Task: estimate the GGA-PBEsol result for rutile TiO2 ((100) film at -3% biaxial strain, space group Pnnm) (remark: not checked against measurements).
Answer: strain energy relative to the stress-free cell 54.9 meV per formula unit and mean in-plane stress (positive if tensile) -9.6 GPa